Simulation summary

Formula, Symmetry, Case, Theory, Remark, Result
K2Li2SeTe, #99, -, DFT-HSE06, -, volume 27.2 Å³ per atom
Tl2SBr6, #225, -, PET-OMAD-S (machine-learned potential), -, volume 28.2 Å³ per atom
Ag2CdSnS4, Pm, +4.5% uniaxial strain along [100], DFT-r2SCAN, -, "energy relative to the unstrained cell 8.419 meV/atom; uniaxial stress, positive in tension 2.499 GPa"
Cu2HgGeSTe2Se, #8, in the Cu2HgSiSTe2Se lattice, DFT-HSE06, doubtful, calculated smallest direct gap 0.556 eV